amorphous InGaZnO4 of low density (5.53 g/cm³), O atom (bonded to 2 Ga and 1 Zn; 3.34 Å from the defect) at an O vacancy (charge +2; the missing O was bonded to 1 In, 2 Ga and 1 Zn; nearest metals In at 2.4 Å, Ga at 2.5 Å, Zn at 2.5 Å, Ga at 2.7 Å and Ga at 3.3 Å) by r2SCAN (remark: not checked against measurements; a learned potential made the glass; without the cell's charged background, about 0.2 eV higher per unit of positive charge; with the core hole its sign may differ) => O 1s binding energy shift without final-state effects, relative to the O average in the defect-free film 0.02 eV, ΔEB(O 1s, initial state) with respect to the same site in the defect-free cell -0.07 eV